| crystal | system | functional | remark | overall activation energy (maximum energy rise from any state to any later state, desorption included) [eV] |
|---|---|---|---|---|
| α-quartz SiO2(10-10) with 7.6 vicinal silanols per nm² | etch step (*O)3Si(OH) + HF(g) + NH3(g) → (*O)2SiF(OH) + *OH + NH3(g) (HF breaking the Si-O back bond, with NH3 as the proton's relay), 1.31 nm² surface cell | r2SCAN+rVV10 | this method missed its lab check on barriers; a better way to the gas may need less | 1.70 |